Computed values

r²SCAN run on SrZn3 (Pmmn) finished: per-atom electron population of the occupied Zn(3d) states = 10, occupied Zn 3d band centre relative to E_F = -7.57 eV
r²SCAN run on La5CrPb3 (P-62m) finished: log-log slope of magnetic moment versus volume = 0.45, bulk modulus B = 46.5 GPa
r²SCAN run on RbNd2CuS4 (Cmcm) finished: average atomic basin volume of rubidium from Bader analysis = 26.5 Å^3, average atomic basin volume of neodymium from Bader analysis = 19.2 Å^3, average atomic basin volume of copper from Bader analysis = 14.1 Å^3, average atomic basin volume of sulfur from Bader analysis = 30.9 Å^3
r²SCAN+rVV10 run on Na2FeSnS4 (I-4) finished: net magnetization = 0.24 T